Simulation summary

ωB97M-V/SMD//B3LYP-D4 with no outer waters run on aqueous-phase [LaF3(OH)(H2O)3]−, distorted capped trigonal prismatic, singlet finished: minimum La–F Wiberg bond order = 0.43, largest Wiberg index of any bond between lanthanum and fluorine = 0.53, WBI(La–OH) = 0.34, WBI_min(La–OH2) = 0.13, maximum La–OH₂ Wiberg bond index = 0.16